Simulation summary

## Ni2AsSe2 (space group #194)
r²SCAN+rVV10 results
net magnetic moment μ: 0.00 μB/atom

## tantalum iron aluminum carbide (Ta3FeAl2C) (space group #227)
r2SCAN results
elastic tensor component C11: 429 GPa
elastic tensor component C12: 98.1 GPa
elastic tensor component C44: 155 GPa

## ScNiIn2 intermetallic (space group #63)
r2SCAN results
mean atomic volume: 19.0 Å^3/atom

## Mo4Fe25 (space group I-43m)
r2SCAN results
density of states at the Fermi level: 0.97 per eV per atom

## Sc4Ru3Ge (space group R-3m)
r2SCAN results
spectral width of the hyperbolic regime: 0.00 eV
average interband contribution to Im(ε) in the 800–2500 nm range: 41

## yttrium silicide (Y5Si4) (space group #14)
r2SCAN results
elastic tensor component C46: 3.5 GPa

## strontium palladium zinc nitride (Sr2PdZnN) (space group #11)
r2SCAN results
remark: metallic, and in good metals electrons carry most of the heat
ratio of bulk modulus to shear modulus: 2.83
compressional wave velocity: 3.73 km s⁻¹
transverse elastic wave velocity vt: 1.83 km s⁻¹
Debye velocity: 2.05 km s⁻¹
θ_Debye: 217 K
minimum lattice thermal conductivity κ_min: 0.52 W m⁻¹ K⁻¹

## calcium copper oxide (Ca2Cu2O5) (space group #33)
r2SCAN results
number of 3d electrons per copper atom in filled states: 9.0
centroid of the occupied Cu 3d PDOS (E_VBM = 0): -2.86 eV
number of 2p electrons per oxygen atom in filled states: 5.1
centroid of the occupied O 2p PDOS (E_VBM = 0): -2.17 eV

## GdNi5 intermetallic (space group #191)
r2SCAN results
bare intraband plasma frequency ħω_p: 4.37 eV
smallest principal Drude plasma energy ħω_p: 4.15 eV
lowest plasmon energy: 8.12 eV
−Re(ε)/Im(ε) at a wavelength of 633 nm: 0.25
solar absorptance of an opaque sample: 36 %
visible light transmittance of a 10 nm film: 21 %

## Zr2Mn3Ga intermetallic (space group #194)
r2SCAN results
number of 4d electrons per zirconium atom in filled states: 3.1
EF-referenced center of mass of the occupied Zr 4d partial DOS: -1.62 eV
number of 3d electrons per manganese atom in filled states: 5.6
EF-referenced center of mass of the occupied Mn 3d partial DOS: -2.57 eV
number of 4s electrons per gallium atom in filled states: 1.3
EF-referenced center of mass of the occupied Ga 4s partial DOS: -7.00 eV

## barium magnesium fluoride (Ba6Mg11F34) (space group #2)
r2SCAN results
band gap pressure coefficient: 60.4 meV/GPa
calculated V(dE_g/dV): -4.03 eV
calculated rate of change of the minimum vertical gap with the natural logarithm of volume: -3.96 eV
bulk modulus B: 66.7 GPa

## C4H14N2O6S2Zn (space group #15)
r²SCAN+rVV10 shifted to the HSE06 gap results
absorption threshold for vertical transitions at α = 1 μm⁻¹: 6.26 eV
calculated optical absorption onset relative to Eg: 0.04 eV
absorption threshold for vertical transitions at α = 10 μm⁻¹: 6.47 eV
absorption coefficient at 589 nm from direct transitions: 0.00 per μm
η_max of an ideal 0.5 μm thick solar cell (direct transitions only): 0.0 %